Crystal  Symmetry  Case  Functional  Remark  Substitution energy [eV]
InGa3Al4As8  Cm  Se substituting for As (site 5 of 8), 1 in 24  TM  doubtful: it includes the strain energy of another functional's geometry  0.5
Ti5Ni7  P-3m1, No. 164  Pd at the Ni position (12-fold site), substituted fraction x = 1/21  PBEsol  -  0.1
Mg2CuGaSe4  I-42m, No. 121  As at the Se position, substituted fraction x = 1/20  r2SCAN  -  2.1
Heusler NbCo2Al  Fm-3m, No. 225  In at the Nb position, substituted fraction x = 1/8  r2SCAN  -  1.7
Mg3Se2Te  Cc, No. 9  As at the Te position, substituted fraction x = 1/8  BEEF-vdW  doubtful: it includes the strain energy of another functional's geometry  2.0
Sr2Pt3Sn  R-3m, No. 166  La at the Sr position, substituted fraction x = 1/8  r2SCAN  -  -0.5
NiAs-type PtSn  -  Ir at the Pt position, substituted fraction x = 1/16  r2SCAN+rVV10  doubtful: it includes the strain energy of another functional's geometry  0.5
Pd3Cu4  R-3, No. 148  Ag at the Cu position (next to 8 Cu), substituted fraction x = 1/16  rSCAN  doubtful: it includes the strain energy of another functional's geometry  0.1
Sr3Ga2Sn3  P2_1/m, No. 11  In at the Sn position (9-fold site), substituted fraction x = 1/12  OFR2  doubtful: it includes the strain energy of another functional's geometry  0.3
Ca2Pt3CuGa4  P-4m2, No. 115  Au at the Cu position, substituted fraction x = 1/4  PBEsol  -  -0.5
hexagonal pentaniobium trisilicide  -  Ga at the Si position, substituted fraction x = 1/12  r2SCAN+SOC  doubtful: it includes the strain energy of another functional's geometry  0.7
magnesium boron nitride  P4/mmm, No. 123  Sc at the Mg position (4-fold site), substituted fraction x = 1/24  r2SCAN  -  -1.5